We ran RPBE on NbSiC2 [P3m1, #156] and found that its DOS within ~0.4 eV of EF is 0.415 states/eV per atom.
We ran GGA-PBE on Nb2CuCo [P4/mmm, #123] and found that its DOS within ~0.4 eV of EF is 0.978 states/eV per atom and its largest atomic spin magnetic moment is 0.685 Bohr magnetons.
When Zr2WMoS8 [P3m1, #156] (under uniaxial strain of +1.5% in the [1-100] direction, other dimensions fixed) is calculated with LDA (remark: doubtful), the DOS within ~0.4 eV of EF is 0.159 states/eV per atom.
We ran GGA-PBE on Ti2NbVO8 [Pmmm] and found that its DOS within ~0.4 eV of EF is 0.411 states/eV per atom, its near-EF spin polarization is 62.68 % and its largest atomic spin magnetic moment is 1.266 Bohr magnetons.
We ran LDA on Ir7Ge2Si2 [P3m1, #156] and found that its DOS within ~0.4 eV of EF is 0.530 states/eV per atom.
We ran GFN1-xTB (tight binding) on Ti3MoS8 [P-6m2, #187] (remark: doubtful: it relaxed to a cell whose proportions differ from the given one's by over 8%) and found that its DOS within ~0.4 eV of EF is 0.527 states/eV per atom.
We ran GGA-PBEsol on Ta6AsP5 [P-62m, #189] and found that its DOS within ~0.4 eV of EF is 0.337 states/eV per atom.
When V2TaTiC4 [P2/c, #13] (+1.5% (100) biaxial strain, out-of-plane dimension fixed) is calculated with r²SCAN, the DOS within ~0.4 eV of EF is 0.429 states/eV per atom, the elastic strain energy is 9.933 meV atom⁻¹ and the average of the two in-plane principal stresses (tension taken as positive) is 10.48 GPa.
When RuCuAl12 [Amm2] (at 2.5 GPa) is calculated with r²SCAN, the DOS within ~0.4 eV of EF is 0.377 states/eV per atom.
We ran GGA-PBE on Ta4HfNbC2N4 [P3m1, #156] (at the lattice parameters of Ta4NbVC2N4) and found that its DOS within ~0.4 eV of EF is 0.430 states/eV per atom.
We ran GGA-PBE on Nb3TaO8 [C222, #21] (remark: doubtful: the average over energy may be far from the value at the Fermi level itself, and can even change the other way) and found that its DOS within ~0.4 eV of EF is 0.212 states/eV per atom.
When Ta5TiC6 [C2/m] (+3% biaxial strain in the (001) plane, other dimensions held) is calculated with GGA-PBEsol, the DOS within ~0.4 eV of EF is 0.334 states/eV per atom, the elastic strain energy is 44.27 meV atom⁻¹ and the average of the two in-plane principal stresses (tension taken as positive) is 20.62 GPa.
When Sn3CGe2 [Cm, #8] is calculated with r²SCAN, the DOS within ~0.4 eV of EF is 0.118 states/eV per atom.
We ran LDA (VWN) on TiMoTe4 [Pmn2_1, #31] and found that its DOS within ~0.4 eV of EF is 0.573 states/eV per atom.
We ran r²SCAN on GeTe (germanium(II) telluride) [P6_3/mmc, #194] (remark: doubtful) and found that its DOS within ~0.4 eV of EF is 0.136 states/eV per atom.
When TaWMo2Se8 [P-6m2] (-1.5% biaxial strain in the (11-20) plane, other dimensions held) is calculated with PBE+D3(BJ), the DOS within ~0.4 eV of EF is 0.206 states/eV per atom, the elastic strain energy is 4.323 meV atom⁻¹ and the average of the two in-plane principal stresses (tension taken as positive) is -2.243 GPa.
We ran r²SCAN on Nb2WTiO8 [Pm, #6] (-0.8% (001) biaxial strain) and found that its DOS within ~0.4 eV of EF is 0.437 states/eV per atom and its average of the two in-plane principal stresses (tension taken as positive) is -2.152 GPa.
We ran LDA on ZrSnS3Te [P3m1] (-0.5% biaxial strain in the (0001) plane) and found that its DOS within ~0.4 eV of EF is 0.249 states/eV per atom, its elastic strain energy is 0.467 meV atom⁻¹ and its average of the two in-plane principal stresses (tension taken as positive) is -0.534 GPa.
When Ti2NbVSi8 [C222] (+6.75% shear strain between [010] and [100]) is calculated with GGA-PBEsol, the DOS within ~0.4 eV of EF is 0.322 states/eV per atom, the elastic strain energy is 18.40 meV atom⁻¹ and the τ is 6.411 GPa.
When Mo3VS7Se [Cm, #8] (under +2.25% shear between [001] and [010]) is calculated with LDA (remark: doubtful), the DOS within ~0.4 eV of EF is 0.256 states/eV per atom.
We ran r²SCAN on CrGa4 [Im-3m, #229] and found that its DOS within ~0.4 eV of EF is 0.120 states/eV per atom.
We ran GGA-PBEsol on ScTaPb2 [Amm2] and found that its DOS within ~0.4 eV of EF is 0.743 states/eV per atom.
When NbZr3O8 [R-3m, #166] (under 2.5 GPa) is calculated with r²SCAN+rVV10 (remark: doubtful: the average over energy may be far from the value at the Fermi level itself, and can even change the other way), the DOS within ~0.4 eV of EF is 0.321 states/eV per atom.
When Al13Os4 [C2/m] is calculated with GGA-PBEsol, the DOS within ~0.4 eV of EF is 0.249 states/eV per atom.
When PbSi2C2Sn [P3m1, #156] (-3.6% [0001] uniaxial strain) is calculated with rev-vdW-DF2, the DOS within ~0.4 eV of EF is 0.262 states/eV per atom and the axial stress under uniaxial loading (tensile positive) is -4.906 GPa.
When Cr3CuZn4 [Im-3m, #229] is calculated with GGA-PBEsol, the DOS within ~0.4 eV of EF is 0.599 states/eV per atom and the largest atomic spin magnetic moment is 2.917 Bohr magnetons.
When RuCuAl2 [Amm2, #38] (-2% (001) biaxial strain) is calculated with GGA-PBEsol, the DOS within ~0.4 eV of EF is 0.336 states/eV per atom, the elastic strain energy is 7.376 meV atom⁻¹ and the average of the two in-plane principal stresses (tension taken as positive) is -4.359 GPa.
When Zr3CN2 [C2/m] is calculated with vdW-DF-cx, the DOS within ~0.4 eV of EF is 0.292 states/eV per atom and the total energy with respect to the C2/m configuration with 44% unlike-atom pairs is 8.592 meV atom⁻¹.
We ran GGA-PBE on Au4Cu2Pd3Sb3 [P3m1, #156] and found that its DOS within ~0.4 eV of EF is 0.497 states/eV per atom.
When W2C [Pbcn] is calculated with RPBE, the DOS within ~0.4 eV of EF is 0.470 states/eV per atom.
When AgCuAs2Se2 [Pmn2_1, #31] is calculated with r²SCAN+D4, the DOS within ~0.4 eV of EF is 0.111 states/eV per atom.
We ran r²SCAN on NbW2CN2 [P3m1, #156] (under 2 GPa) and found that its DOS within ~0.4 eV of EF is 0.496 states/eV per atom.